Within HSE06 (partly with r2SCAN force constants) + T-matrix and Boltzmann transport, molybdenum on the silicon site in zinc-blende SiC (1×10²⁰ cm⁻³ of defects in the +2 charge state, neglecting phonon-carrier scattering) (remark: the same calculation in r2SCAN missed its lab check on dopants that give free carriers; the defect's scattering is probably a little low; may not be converged in the phonon mesh; from a small supercell, whose images affect the defect strongly) is found to have a κL reduction at 300 K of 62 % and a defect contribution to the thermal resistivity at 300 K of 3.0 m K/kW.